Computed values

| Formula | Case | Method | Co–N distance (bond broken in the reaction) [Å] | Cobalt-nitrogen bond order from Mayer analysis for the bond that the reaction breaks | H–Cl distance (bond broken in the reaction) [Å] | Hydrogen-chlorine bond order from Mayer analysis for the bond that the reaction breaks | Co-Cl internuclear distance for the bond formed in going from reactants to products [Å] | Co–Cl Mayer BO (bond made in the reaction) |
|---|---|---|---|---|---|---|---|---|
| the reactant complex of the gas-phase protolysis Co(Me-amd)2 + HCl → Co(Me-amd)Cl + HMe-amd | quartet; HMe-amd: N,N'-dimethylacetamidine, Me-amd: N,N'-dimethylacetamidinate | ωB97X-D3(BJ) | 2.04 | 0.95 | 1.37 | 0.83 | 3.59 | 0.04 |